First-principles data

r²SCAN predicts that ZrSi2C3 (Imm2) (-1.5% uniaxial strain along [010]) has an energy relative to the unstrained cell of 1.842 meV/atom and a uniaxial stress, positive in tension of -3.239 GPa.
HSE predicts that ZrRh₂ (Fd3̄m, no. 227) has a density of states within about 0.2 eV of the Fermi level of 0.781 states/eV per atom.
r2SCAN+D3(BJ) predicts that Hf₂SSe₂Te (P3m1, no. 156) has a density of states within about 0.2 eV of the Fermi level of 0.176 states/eV per atom.
r²SCAN gives SnPb₅Si₄Ge₂ (Cm, no. 8) a formation energy of 0.26 eV/atom.
GGA-PBEsol gives ordered Zr₀.₅Ti₀.₅B₂ (P6/mmm, no. 191) (2/2 superlattice) a density of states within about 0.4 eV of the Fermi level of 0.115 states/eV per atom.
PET-MAD-S 1.6 (machine-learned potential) gives Pt₂Al₃ (I4/mmm, no. 139) (with the lattice vectors of Ru₂Al₃) (remark: without LO-TO splitting) a highest zone-center phonon of 389 cm-1.
LAK gives NbMo₂W (P4/mmm, no. 123) a density of states within about 0.4 eV of the Fermi level of 0.448 states/eV per atom.
OFR2 gives V₇Ge (Pm3̄, no. 200) a density of states within about 0.2 eV of the Fermi level of 0.923 states/eV per atom.
rVV10 predicts that Ga₂SnSiSe₂ (R3m, no. 160) has a density of 4.561 g/cm³, a mean distance to the nearest neighbour of 2.520 Å, a lattice constant a of 4.059 Å, a lattice constant c of 34.00 Å and a mean distance from the Si site to its 4 nearest neighbours of 2.512 Å.
GGA-PBEsol gives NaSrSb (F-43m) a formation energy of -0.77 eV/atom.
r²SCAN predicts that Y3Tl3ZrTe8 (R-3m) has a hole mass (harmonic mean over directions) of 0.253 m_e.
HISS predicts that CaIn₂SnO₆ (R3, no. 146) has a theoretical band gap of 4.51 eV.
rVV10 gives ZrV₂S₅Se (Cm, no. 8) a bulk modulus of 39 GPa.
GGA-PBEsol gives α-stannous sulfide (at 1.5 GPa) a theoretical band gap of 0.39 eV. Experimentally, SnS (orthorhombic, Pnma) at ambient pressure has a band gap of 1.08 eV.
GGA-PBEsol predicts that W₂SnP (P4mm, no. 99) has a volume of 16.3 Å³/atom.
GFN1-xTB (tight binding) gives rock salt silver monochloride (+0.8% [111] uniaxial strain) an energy relative to the unstrained cell of 0.023 meV/atom and a uniaxial stress, positive in tension of 0.059 GPa.
r2SCAN+D3(BJ) gives BaSb₂As₂O₁₁ (R3̄m, no. 166) a volume of 15.3 Å³/atom.
r²SCAN gives BaCaAsBr (R3̄m, no. 166) a density of 3.935 g/cm³, a mean distance to the nearest neighbour of 3.095 Å, a lattice constant a of 4.995 Å and a mean distance from the As site to its 4 nearest neighbours of 3.000 Å.
PBEsol+SOC gives SrYAg₂ (P4/mmm, no. 123) (with the lattice vectors of SrCaAg₂) (remark: doubtful: the average over energy may be far from the value at the Fermi level itself, and can even change the other way) a density of states within about 0.2 eV of the Fermi level of 0.861 states/eV per atom.
PBEsol+DMFT gives TiNbS (P4/nmm, no. 129) a largest lasting moment of a d shell in the paramagnet of 0.109 μB, a largest instantaneous moment of a d shell of 1.731 μB and a mass enhancement of the quasiparticles of 1.145.
r²SCAN gives YTi2Mn3 (P4/mmm) (remark: doubtful) a volume of 17.9 Å³/atom.
GGA-PBEsol gives BaPtZn (P6̄m2, no. 187) an elastic Debye temperature of 173.5 K.
DFT-LDA gives Co₄Zn (I4/m, no. 87) (at 16 GPa) a magnetic moment of 1.06 μB/atom.
HSE gives HfZrMoRh (P4mm, no. 99) a formation energy of -0.55 eV/atom.
GGA-PBEsol gives HfZrMo2Si2 (Cm) a theoretical band gap of 0.00 eV.
r²SCAN gives GdSnAl₃ (I4mm, no. 107) (with the lattice vectors of GdGaAl₃) a magnetic moment of 1.44 μB/atom.
HISS+SOC gives LaNi (Cmcm, no. 63) a theoretical band gap of 0.00 eV. As measured, LaNi (Cmcm) has a band gap of 0 eV (a metal, no gap).
MS2 gives MgZr3C (Pm-3m) (remark: doubtful: it includes the strain energy of another functional's geometry) a formation energy of -0.38 eV/atom.
r2SCAN+D3(BJ) predicts that CuAlS₂ (copper aluminium disulphide) (Pm, no. 6) (at 0.5 GPa) has a lowest optical phonon at the zone centre (negative if imaginary) of 93.00 cm⁻¹.
r²SCAN gives CoPd (P4/mmm) a magnetic moment of 1.20 μB/atom. In the lab, CoPd (phase not stated) shows a saturation moment per atom of 1.16 μB.
r²SCAN gives CaLaAu₂ (Fm3̄m, no. 225) a resistivity at 300 K of 22.2 μΩ cm.
PBEsol+SOC predicts that Gd2BiO2 (I4/mmm) (+1% uniaxial strain along [001]) has a magnetic moment of 2.77 μB/atom.